With transition-state theory on r2SCAN+rVV10, we obtain for the reaction Si-O + HF → Si-F + H-O of one molecule with one Si-O bond in glassy SiO_x at x = 1.75 (Si40O70 structural model) (at one Si–O bond (1.65 Å) chosen for its low-lying transition state, where the attacked Si has 3 O and 1 Si neighbors and the leaving O has 2 Si neighbors and a bond angle of 135°) (remark: not checked against measurements; the glass is a bond-switching model; may be several orders of magnitude too high; no tunnelling or back reaction) an intrinsic rate constant at 25 °C with the molecule in place at the bond (log10 of the value in s⁻¹) of 1.9 and a common logarithm of the rate per bond in s⁻¹ at sorption equilibrium with 1 bar of gas at 25 °C of 1.9.
Calculations on Sc on Si's site in α-quartz SiO2 in P3221 (charge +1, spin 1, about C1 symmetry) with HSE06 hybrid DFT (remark: a lower, rearranged state exists) yield a total spin-up minus spin-down population of the O atoms of 2.02 electrons, a total spin-up minus spin-down population of the Sc atoms of -0.01 electrons and a total spin-up minus spin-down population of the Si atoms of -0.01 electrons.
Calculations on a single Ru adatom on Ru(0001) with In in a quarter of its top layer with DFT (PBEsol) (remark: the added element's arrangement is assumed) yield a nearest-neighbor Ru distance at the saddle point of the minimum-barrier hop of 2.19 Å, a hTS of the easiest hop (zero at the clean surface's outermost atom) of 1.29 Å, a Bader charge at the saddle point of the lowest-barrier hop of -0.13 e and a magnitude of the adatom's Hirshfeld magnetic moment (spin only) at the easiest hop's transition state of 0.00 Bohr magnetons.
Calculations on CH3CCH2 adsorbed on Ni-terminated δ-Ni2Si(100) (axes b < a < c) with rev-vdW-DF2 yield an adsorbate net charge from Bader charge analysis of -0.74 e, a change in work function due to adsorption of one adsorbate per 1.05 nm² of -0.33 eV and a largest harmonic frequency of the adsorbed species of 3052 1/cm.
Calculations on ZrO2:In (Pca2₁, 6.25% cation-site substitution, 1.56% of O sites vacant for charge balance) (fully relaxed, single Zr30In2O63 SQS) with r2SCAN meta-GGA yield an εr^S (static, mean) of 25.4, a static dielectric constant for E ∥ a (long axis), clamped cell of 21.3, a clamped static relative permittivity along b of 26.9 and a κ along the polar axis c (static, fixed strain) of 28.2.
Calculations on gaseous RuO3(OOSi(OSiH3)3)(OH) with ωB97X-D3(BJ) (remark: a species has a lower, rearranged form) yield a μ_tot of 1.53 D.
Calculations on TiO2 with a rutile-type crystal structure (P42/mnm film in (001) orientation, epitaxial strain η = -0.5%, ideal rutile axes labeled so that a ≤ b) with DFT-LDA (remark: the same calculation in PBEsol on the r2SCAN+rVV10 structure missed its lab check) yield an electronic dielectric constant along a of 7.49, a high-frequency dielectric constant along b of 7.49 and a high-frequency dielectric constant along c of 8.84.
With r2SCAN-D4//ωB97X-D3(BJ), we obtain for gaseous AlCl2(dmp) (name: dichloro(3-dimethylaminopropyl)aluminium) (remark: not checked against measurements) a vertical ionization energy of 9.00 eV and an IE_ad of 8.11 eV.
With LAK + Boltzmann transport with a constant relaxation time, we obtain for Ba3Ge16Rh4 in I4/mmm, tetragonal (at the r2SCAN equilibrium geometry) (remark: the same calculation in r2SCAN missed its lab check on Hall coefficients for a constant mean free path) a low-field ordinary Hall constant at 295 K for a field applied along the a direction (positive if hole-like) of 2.37 ×10⁻¹⁰ m³/C, an ordinary part of the weak-field Hall coefficient at 295 K for H//c (RH < 0 if electron-like) of 2.35 ×10⁻¹⁰ m³/C and a direction-averaged ordinary low-field Hall coefficient RH at 295 K (negative for electrons) of 2.36 ×10⁻¹⁰ m³/C.
Calculations on the initial uptake of MoO2Br2 with no inhibitor on bare Mo(110) versus hydroxylated monoclinic ZrO2(-111), with 4.5 bridging OH per nm² (precursor at 10 Pa) with transition-state theory on r2SCAN+rVV10 (no better than guessing on published processes) (remark: this method missed its lab check on sticking probabilities; first steps on ideal surfaces, not a film's selectivity; this approach missed its lab check on selectivity; uptake on Mo(110) may be too high; uptake on ZrO2 may be too high) yield a decadic logarithm of the uptake rate ratio r(Mo(110))/r(ZrO2) at 250 °C of 0.0, a decadic logarithm of the uptake rate ratio r(Mo(110))/r(ZrO2) at 400 °C of 0.0 and a decadic logarithm of the uptake rate ratio r(Mo(110))/r(ZrO2) at 550 °C of 0.0.
Calculations on the reaction O-H* + HfCp2Cl2 → O-Hf(C5H5)2Cl* + HCl (HfCp2Cl2 = dichlorobis(cyclopentadienyl)hafnium) on amorphous WO3 surface bearing 4.1 OH groups per square nanometer, a model of the native oxide on W metal (cell footprint 1.46 nm²) with r2SCAN+rVV10 (remark: this method missed its lab check on barriers; a lower path may exist; a structure isn't fully relaxed; one patch of a glass that a learned potential made) yield an activation energy from the adsorbed state of 0.65 eV and a ΔE‡ relative to the separated reactants of -0.36 eV.
Calculations on pseudomorphic Ti on Fe(100) (2 monolayers) with r2SCAN+rVV10 yield a work function Φ of 4.17 eV, a closest film–substrate contact to Fe, first film layer of 2.64 Å, a Bader atomic charge averaged over the first layer of 0.76 e, an unsigned Hirshfeld spin moment per atom in the outermost layer of 1.01 Bohr magnetons and an εd − EF (top layer) of 1.29 eV.
Calculations on Mo(PhEt) adsorbed on Mo(111) (PhEt: ethylbenzene) with r2SCAN+rVV10//rev-vdW-DF2 (remark: the same calculation in rev-vdW-DF2 missed its lab check) yield an E_form (ref. Mo(s), CH4(g), H2(g)) of 5.88 eV.
With harmonic transition-state theory on optB88-vdW//rev-vdW-DF2, we obtain for the reaction ring-C6* → chain-C6* on Al-terminated θ-CuAl2(001) (chain-C6: a chain of bare carbon atoms, ring-C6: a ring of bare carbon atoms) (remark: the same calculation in rev-vdW-DF2 missed its lab check on barriers) a log10(k_−1/s⁻¹), reverse step, T = 300 °C of -6.3.
With PBEsol ΔSCF on r2SCAN+rVV10 geometries, we obtain for a Cl atom (in Cl3Hf; bonded to Hf, and to Hf of the surface; one of 2 alike) of the adsorbed product of the step HfCl4 → HfCl3* + Cl* on clean monoclinic HfO2(-111) slab (adsorbate coverage of 0.76 per nm²) (remark: not checked against measurements; the product may have lower forms) a Cl 2p3/2 binding energy minus that of Cl bonded to Hf in gaseous HfCl4 of -2.17 eV.
With RPBE//r2SCAN+rVV10, we obtain for the reaction GaCl(g) → GaCl* (adsorption of a growth species) on adsorbate-free AlN(11-20) (calculated in a cell of 1.07 square nanometers) (remark: not checked against measurements) an adsorption energy (negative if bound) of -1.20 eV.
With ωB97M-V/SMD//B3LYP-D4, we obtain for the aqueous-phase reaction of OH⁻ and N(CH3)4⁺ with the silicon cluster model Si(SiH3)2(OH)-SiH3 that breaks the Si–Si bond (explicit solvation by 3 extra waters, 1 molar etchant in preassociated form, associative channel) (remark: this method missed its lab check) a Gibbs free energy change from the separated reactants to the product complex at 25 °C of -101.9 kJ/mol.
With binary-encounter-Bethe (BEB) theory on Hartree-Fock orbitals with an ωB97M-V threshold, we obtain for gaseous SiH(CF3) (name: hydrido(trifluoromethyl)silicon) (remark: not checked against measurements) a peak electron-impact TICS of 7.53 Å² and an electron energy at which the ionization cross section peaks of 94 eV.
Calculations on Sn incorporated on the Nb sublattice (SnNb) in zeta-niobium pentoxide with r2SCAN with HSE06 band edges + a polaron self-interaction correction (remark: a charge may not be stable; the host's gap is unsure; the carriers probably lie mostly on the host's atoms; this method missed its lab check) yield a charge-state transition level (0/-) referenced to the VBM of 1.00 eV and a charge-state transition level (0/-) under the CBM of 3.06 eV.
Calculations on substitutional Pb on the Sn site in freestanding 1T-SnS2 monolayer with rev-vdW-DF2 (remark: such values missed their lab check) yield a charge-state transition level (2+/0) referenced to the VBM of -0.35 eV, a charge-state transition level (2+/0) under the CBM of 1.84 eV and a CTL (+2/0) w.r.t. vacuum of -7.30 eV.
Calculations on one impact of a neutral 35 eV Ar atom on bare Si(100), with buckled dimers (p(2×2)) (incident along the normal, aimed at a point 0.1 Å from the highest Si atom, on a line that passes 0.10 Å from Si at the top and 1.82 Å from Si 1.4 Å below the top, slab at 0 K, depths below the host's highest atom, negative above it) with r2SCAN molecular dynamics (remark: one trajectory, not a mean) yield a depth z of the projectile 81.6 fs into the simulation of -0.11 Å, a depth z of the projectile 162.9 fs into the simulation of 0.30 Å, a depth z of the projectile 240 fs into the simulation of -0.08 Å, a depth z of the projectile 296.8 fs into the simulation of -1.08 Å and a depth z of the projectile 350.8 fs into the simulation of -2.25 Å.
Calculations on gaseous W(PH3) (name: (phosphine)tungsten) with ωB97M-V//ωB97X-D3(BJ) yield a W 5d AO contribution to the excess-electron MO (rearranged anion) of 46 %, a W 6s AO contribution to the excess-electron MO (rearranged anion) of 42 %, a fraction of the rearranged anion's excess-electron orbital lying outside the occupied free-atom shells of 7 % and an RMS radius of the excess-electron orbital in the rearranged anion of 2.0 Å.
With RPBE//rev-vdW-DF2, we obtain for CH2CHCCH adsorbed on Ir(211) (remark: the same calculation in rev-vdW-DF2 missed its lab check) a binding energy to the surface (negative if bound) of -2.85 eV and a formation energy relative to CH4(g) and H2(g) of 4.27 eV.
With PBE0-D3(BJ)/SMD//B3LYP-D4, we obtain for the aqueous cleavage of the Si-N bond of Si(OSiH3)2(OH)-NHSiH3 (a cluster model of silicon oxynitride) by HF (3 further explicit waters, etchant at 1 mol/L, associative path) (remark: this method missed its lab check) a ΔG(separated reactants → reactant complex) at 25 °C of 23.6 kJ/mol, a free energy of TS1 (Si–F formation with H transfer) relative to the isolated reactants at 25 °C of 56.9 kJ/mol, a ΔG for forming the first intermediate, an adduct, from the separate reactants at 25 °C of 48.1 kJ/mol, a Gibbs energy ΔG of the 2nd intermediate (addition complex) relative to the infinitely separated reactants at 25 °C of 5.5 kJ/mol, a free energy of the third transition state (Si-N bond breaking) with respect to the isolated reactants at 25 °C of 9.6 kJ/mol and a Gibbs free energy change from the separated reactants to the product complex at 25 °C of -20.2 kJ/mol.